Simulation summary

clean (110) surface of tantalum, Cl atom (bonded to 3 Ta of the surface) of reacted SiMe3Cl (split into C3H9Si (on Ta) and Cl (on Ta)), surface coverage 0.81 nm⁻² / r²SCAN+rVV10 (remark: other products may be lower) / shortest adsorbate–surface Cl–Ta distance: 2.54 Å / maximum Cl–Ta bond distance to the substrate: 2.67 Å / perpendicular height above the outermost heavy atom of the adsorbate-free substrate: 1.9 Å